Q: What does r2SCAN+rVV10 give for NaBePO4 (space group Pc, no. 7)?
A: The crystal density is 2.43 g/cc and the cohesive energy (E_coh) is 5.50 eV/atom.
Experiment gives NaBePO4 (beryllonite, P21/c) a density of 2.81 g/cm³.

Task: estimate the r2SCAN+rVV10 result for KN3 (space group R-3m, no. 166).
Answer: crystal density 1.71 g/cc, energy relative to the most stable decomposition products 43 meV atom⁻¹ and cohesive energy (E_coh) 4.03 eV/atom
When KN3 (I4/mcm) is measured, the density is 2.038 g/cm³.

Q: What does r2SCAN give for Na2Sm3O(BO3)3 (space group Cm, no. 8)?
A: The crystal density is 4.91 g/cc and the energy relative to the most stable decomposition products is 56 meV atom⁻¹.

Task: estimate the r2SCAN result for Ba2Ti2SiO8 (space group Pc, no. 7).
Answer: crystal density 4.29 g/cc, energy relative to the most stable decomposition products 39 meV atom⁻¹ and cohesive energy (E_coh) 6.45 eV/atom

Q: What does r2SCAN+rVV10 give for HgUO4 (space group R-3m, no. 166)?
A: The crystal density is 10.77 g/cc, the energy relative to the most stable decomposition products is 12 meV atom⁻¹ and the cohesive energy (E_coh) is 5.32 eV/atom.

Q: What does r2SCAN give for AcPd3 (space group Pm-3m, no. 221)?
A: The crystal density is 11.51 g/cc, the energy relative to the most stable decomposition products is 2 meV atom⁻¹, the cohesive energy (E_coh) is 4.71 eV/atom and the Fermi-level density of states is 0.21 per eV per atom.

Task: estimate the PBEsol result for LiAl7 (space group P4/mmm).
Answer: crystal density 2.50 g/cc and Fermi-level density of states 0.36 per eV per atom

Q: What does r2SCAN give for hexagonal ReB2?
A: The crystal density is 12.67 g/cc, the energy relative to the most stable decomposition products is -92 meV atom⁻¹, the cohesive energy (E_coh) is 7.10 eV/atom and the Fermi-level density of states is 0.20 per eV per atom.
When it is measured, the density is 12.68 g/cm³ (hexagonal, theoretical density from lattice).